compound; system; functional; remark; result
isolated Cu⁰–Ru⁰ atom pair; lowest electronic state found, spin-unrestricted; scalar-relativistic r2SCAN; -; "expectation value of S² (1.3 Å apart) 0.76; expectation value of S² (1.4 Å apart) 0.86; expectation value of S² (1.5 Å apart) 1.28; expectation value of S² (1.6 Å apart) 3.79; expectation value of S² (1.8 Å apart) 3.79; expectation value of S² (2 Å apart) 3.80"
isolated Si⁰–Rb⁰ atom pair; lowest electronic state found, spin-unrestricted; scalar-relativistic r2SCAN; -; "expectation value of S² (1.1 Å apart) 0.77; expectation value of S² (1.2 Å apart) 0.77; expectation value of S² (1.3 Å apart) 0.77; expectation value of S² (1.4 Å apart) 0.77; expectation value of S² (1.5 Å apart) 0.77; expectation value of S² (1.6 Å apart) 0.77"
isolated B⁰–I⁰ atom pair; lowest electronic state found, spin-unrestricted; scalar-relativistic r2SCAN; the basis may hold a barely bound electron too tightly; expectation value of S² (0.15 Å apart) 2.00
isolated N⁰–V⁰ atom pair; lowest electronic state found, spin-unrestricted; scalar-relativistic r2SCAN; -; "expectation value of S² (0.35 Å apart) 0.00; expectation value of S² (0.4 Å apart) 0.00; expectation value of S² (0.45 Å apart) 2.00; expectation value of S² (0.5 Å apart) 2.00; expectation value of S² (0.6 Å apart) 2.00; expectation value of S² (0.7 Å apart) 6.00"
isolated Ne⁰–Nb⁰ atom pair; lowest electronic state found, spin-unrestricted; scalar-relativistic r2SCAN; -; "expectation value of S² (0.5 Å apart) 0.75; expectation value of S² (0.6 Å apart) 0.75; expectation value of S² (0.7 Å apart) 0.75; expectation value of S² (0.8 Å apart) 0.75; expectation value of S² (0.9 Å apart) 0.78; expectation value of S² (1 Å apart) 0.77"
isolated Hf⁰–Au⁰ atom pair; lowest electronic state found, spin-unrestricted; scalar-relativistic r2SCAN; -; "expectation value of S² (1.6 Å apart) 1.53; expectation value of S² (1.8 Å apart) 0.84; expectation value of S² (2 Å apart) 0.93; expectation value of S² (2.2 Å apart) 1.02"
isolated Be⁰–Pb⁰ atom pair; lowest electronic state found, spin-unrestricted; scalar-relativistic r2SCAN; -; "expectation value of S² (1.6 Å apart) 2.09; expectation value of S² (1.8 Å apart) 2.08; expectation value of S² (2 Å apart) 2.08; expectation value of S² (2.2 Å apart) 2.10"
isolated Li⁰–Ta⁰ atom pair; lowest electronic state found, spin-unrestricted; scalar-relativistic r2SCAN; -; "expectation value of S² (1.5 Å apart) 0.00; expectation value of S² (1.6 Å apart) 6.17; expectation value of S² (1.8 Å apart) 6.09; expectation value of S² (2 Å apart) 6.06; expectation value of S² (2.2 Å apart) 6.06"
isolated K⁰–Ru⁰ atom pair; lowest electronic state found, spin-unrestricted; scalar-relativistic r2SCAN; -; "expectation value of S² (0.25 Å apart) 3.78; expectation value of S² (0.3 Å apart) 3.77; expectation value of S² (0.35 Å apart) 3.82; expectation value of S² (0.4 Å apart) 0.76; expectation value of S² (0.45 Å apart) 0.76; expectation value of S² (0.5 Å apart) 0.75"
isolated F⁰–Ne⁰ atom pair; lowest electronic state found, spin-unrestricted; scalar-relativistic r2SCAN; -; "expectation value of S² (2.2 Å apart) 0.75; expectation value of S² (2.4 Å apart) 0.75"
an isolated pair of neutral Sr and W atoms; lowest electronic state found, spin-unrestricted; scalar-relativistic r2SCAN; -; "expectation value of S² (1.4 Å apart) 2.01; expectation value of S² (1.5 Å apart) 1.01; expectation value of S² (1.6 Å apart) 1.01; expectation value of S² (1.8 Å apart) 1.01; expectation value of S² (2 Å apart) 6.09; expectation value of S² (2.2 Å apart) 6.19"
isolated He⁰–Ti⁰ atom pair; lowest electronic state found, spin-unrestricted; scalar-relativistic r2SCAN; -; "expectation value of S² (1.2 Å apart) 6.00; expectation value of S² (1.3 Å apart) 6.00; expectation value of S² (1.4 Å apart) 6.00; expectation value of S² (1.5 Å apart) 6.00; expectation value of S² (1.6 Å apart) 6.00; expectation value of S² (1.8 Å apart) 6.00"
an isolated pair of neutral He and Ne atoms; lowest electronic state found, spin-unrestricted; scalar-relativistic r2SCAN; -; "expectation value of S² (1.2 Å apart) 0.00; expectation value of S² (1.3 Å apart) 0.00; expectation value of S² (1.4 Å apart) 0.00; expectation value of S² (1.5 Å apart) 0.00; expectation value of S² (1.6 Å apart) 0.00; expectation value of S² (1.8 Å apart) 0.00"
isolated N⁰–Kr⁰ atom pair; lowest electronic state found, spin-unrestricted; scalar-relativistic r2SCAN; -; "expectation value of S² (2.6 Å apart) 3.76; expectation value of S² (2.8 Å apart) 3.76; expectation value of S² (3 Å apart) 3.75; expectation value of S² (3.25 Å apart) 3.75"
isolated Ni⁰–Zn⁰ atom pair; lowest electronic state found, spin-unrestricted; scalar-relativistic r2SCAN; -; "expectation value of S² (0.25 Å apart) 2.02; expectation value of S² (0.3 Å apart) 2.00; expectation value of S² (0.35 Å apart) 0.00; expectation value of S² (0.4 Å apart) 0.00; expectation value of S² (0.45 Å apart) 0.00; expectation value of S² (0.5 Å apart) 0.00"
isolated N⁰–K⁰ atom pair; lowest electronic state found, spin-unrestricted; scalar-relativistic r2SCAN; -; "expectation value of S² (0.8 Å apart) 0.00; expectation value of S² (0.9 Å apart) 0.00; expectation value of S² (1 Å apart) 0.00; expectation value of S² (1.1 Å apart) 0.00; expectation value of S² (1.2 Å apart) 0.00; expectation value of S² (1.3 Å apart) 0.00"